{"formula": "cubic potassium sodium uranium chloride K₂NaUCl₆", "sg": "Fm3̄m, cubic", "xc": "r2SCAN meta-GGA", "magnetic moment per atom [μB per atom]": 0.3}
{"formula": "monoclinic vanadium tin oxide V₃SnO₈", "sg": "P2, monoclinic", "case": "under biaxial strain of +2.25% in the (100) plane", "xc": "r2SCAN meta-GGA", "magnetic moment per atom [μB per atom]": 0.2}
{"formula": "C6H23N3NiO7Te", "sg": "P-1", "xc": "rMGGAC", "magnetic moment per atom [μB per atom]": 0.0}
{"formula": "orthorhombic intermetallic V₂Mn₂FeAl", "sg": "Cmcm, orthorhombic", "xc": "DFT (PBEsol)", "magnetic moment per atom [μB per atom]": 0.4}
{"formula": "trigonal intermetallic U₄ReOsAl₆", "sg": "P3̄m1, trigonal", "case": "ε_[0001] = +4.5%, uniaxial", "xc": "PBEsol+SOC", "magnetic moment per atom [μB per atom]": 0.5}
{"formula": "Mo2MnS2Se4", "sg": "P3m1", "xc": "DFT-LDA", "remark": "not the ground state", "magnetic moment per atom [μB per atom]": 0.1}
{"formula": "cubic manganese selenide Mn₃Se₄", "sg": "Fd3̄m, cubic", "xc": "DFT-LDA", "magnetic moment per atom [μB per atom]": 0.4}
{"formula": "Fe5Al2", "sg": "R-3m", "xc": "DFT-LDA", "magnetic moment per atom [μB per atom]": 1.3}